Simulation summary

Task: estimate the PET-OMAD-S (machine-learned potential) result for 2H-SiC (P63mc) (+6.75% shear strain between [11-20] and [1-100]).
Answer: strain energy 27.21 meV atom⁻¹ and shearing stress (τ) 12.40 GPa

Task: estimate the PBEsol result for Sr2GeO4 (I4/mmm) (+2% biaxial strain in the (001) plane, other dimensions held).
Answer: strain energy 8.069 meV atom⁻¹ and avg. in-plane stress (+ = tension) 5.075 GPa

Q: What does PET-OMAD-S (machine-learned potential) give for BaCu4As2 (Cmmm) (-1.2% biaxial strain in the (100) plane)?
A: The strain energy is 2.179 meV atom⁻¹ and the avg. in-plane stress (+ = tension) is -1.671 GPa.

Task: estimate the PET-MAD-S 1.6 (machine-learned potential) result for CaAuAs (P-6m2) (+1.5% uniaxial strain along [1-100]).
Answer: strain energy 1.228 meV atom⁻¹ and uniaxial stress (tension positive) 1.203 GPa